Formula	Space group	Functional	E_ads(H2O) − E_ads(NH3) (r2SCAN) [eV]
W3B2	P4/mbm	r²SCAN	0.453
Zn6Ag6Y	Immm	r²SCAN	0.216